Computed values

With WC, we obtain for cubic MgTiRhTl (F-43m) an orientationally averaged effective hole mass (harmonic average) of 0.866 m_0.
Calculations on orthorhombic NiSi2P3 (Imm2) (+3% strain applied along the [100] axis) with r2SCAN yield a mean atomic volume of 17.4 Å3/atom.